Calculated properties

Ga2Bi2S5 in P-3m1, on the lattice of Ga2Bi2Se5 by TM (remark: doubtful) → density of states within about 0.2 eV of the Fermi energy 0.178 states/eV per atom
cubic TiMoMn4 in F-43m by GGA-PBEsol → density of states within about 0.2 eV of the Fermi energy 1.595 states/eV per atom